DFT results

r2SCAN+rVV10 with HSE06 band edges gives I on the Te site in barium tritelluride (BaTe3) (P-42_1m) (Wyckoff position 4e (0.2, 0.7, 0.5), at the chemical potential limit most favorable to the defect) (remark: further charges may be stable) a formation energy with Fermi level at valence band top (charge +1) of -0.01 eV and a formation energy with Fermi level at valence band top (charge 0) of 1.04 eV.
r2SCAN+rVV10 predicts that Ba6PN2 (C2/m) has an exfoliation energy of 43.9 meV/Å², an exfoliation energy of 223 meV/atom, a layer states at Fermi level of 1.06 per eV per atom, a layer work function of 3.06 eV and a layer thickness between outermost nuclei of 3.25 Å.
HSE gives a La monovacancy in La6WO12 (R-3) a transition level above valence band (+3/+2) of 1.13 eV and a transition level below conduction band (+3/+2) of 3.44 eV.
r2SCAN with HSE06 band edges predicts that As on the In site in InGa7As8 (F-43m) (remark: further charges may be stable) has a zero phonon line (electron capture at charge +2) of 0.62 eV, a relaxation energy (electron capture at charge +2) of 0.18 eV, a mean phonon energy (electron capture at charge +2) of 22 meV, a lower bound on the Huang Rhys factor (electron capture at charge +2) of 8.2, a classical barrier to nonradiative capture (electron capture at charge +2) of 0.27 eV and an emission peak if radiative (electron capture at charge +2) of 0.44 eV.
r²SCAN predicts that a (010) slab of bowieite (rhodium(III) sulfide) (outermost layer S, subsurface 2 S, from the bulk band edges) has an electron affinity of 5.39 eV.
r2SCAN+rVV10 with HSE06 band edges gives Li on Cd's site in MgCd3Te4 (Amm2) (site 4e at 0.5 0.25 0.25) a transition level above valence band (0/-1) of 0.07 eV and a transition level below conduction band (0/-1) of 1.85 eV.
r2SCAN+U predicts that the NiGeO3 (10-14) surface (R-3) (outermost layer O, subsurface 2 O) has a moment within spheres of topmost atoms (Ni) of 1.66 μB.
HSE gives Si on the Sb site paired with Si on the Sb site in zinc-blende gallium antimonide (F-43m) (remark: shallow levels aren't counted) an only stable charge of -2 e.
HSE predicts that F on the Se site in SbSe2 (C2/m) (on the 4i (0.35, 0, 0.4) site) (remark: further charges may be stable) has a transition level above valence band (+1/-1) of 1.18 eV and a transition level below conduction band (+1/-1) of 0.04 eV.
r2SCAN+U predicts that the (041) surface of Sr3Fe2O5 (Cmmm) (ending in half a plane of O over SrO, from the bulk band edges) has an electron affinity of 2.07 eV.
r2SCAN with HSE06 band edges predicts that F on O's site in Ga2O3 (Pbcn) (site 4c at 0 0.95 0.25, in the growth that favours it most) has a formation energy with Fermi level at valence band top (charge +1) of -3.00 eV and a formation energy with Fermi level at valence band top (charge 0) of 1.29 eV.
r2SCAN with HSE06 band edges predicts that an interstitial H atom in Sr2RhTaO6 (I4/m) has a unpaired electrons (charge +1) of 0.00, a unpaired electrons (charge 0) of 1 and a unpaired electrons (charge -1) of 0.00.
HSE gives the Sr4AgF10 (01-18) surface (R-3m) (outermost layer F, subsurface F and Sr, from the bulk band edges) an electron affinity of 5.19 eV.
r²SCAN gives the (100) surface of β-Al2TiO5 (Cmcm) (ending in Al2TiO5 over Al2TiO5) a surface energy of 1.35 J/m².
r2SCAN with HSE06 band edges gives P on the Si site in orthorhombic copper zinc silicon sulfide (at the allowed chemical potentials that minimize its formation energy) a formation energy with Fermi level in mid gap of 1.41 eV.
r2SCAN with HSE06 band edges predicts that N on the Se site in calcium selenogallate (CaGa2Se4) (Fddd) (Wyckoff site 32h, x = 0.0, y = 0.09, z = 0.25) (remark: further charges may be stable) has an emission width at 300 K (electron capture at charge 0) of 0.46 eV.